DFT results

When the loss of one Br atom from adsorbed MoO2Br2 to the Mo(110) surface, leaving MoO2Br* and Br*, at an oxygen precoverage of 10.7 atoms per nm² (1.12 nm² cell) is calculated with RPBE//rev-vdW-DF2 (remark: the layer rearranges into a higher form than its reference, and a lower one may exist; it may split as it lands; the layer has a lower arrangement that the search missed; the barrier may be too high, as the path starts above the reactants' lowest state), the barrier height from the adsorbed reactant to the transition state is 0.67 eV. We ran r2SCAN+rVV10//rev-vdW-DF2 on the reaction Al(C2H5)3I* → Al(C2H5)3* + I* on Al-terminated γ-TiAl(110) (remark: the same calculation in rev-vdW-DF2 missed its lab check; only an estimate, as no saddle converged; the slab's lower magnetic state isn't used; further bonds break past the saddle) and found that its barrier height from the adsorbed reactant to the transition state is 0.41 eV.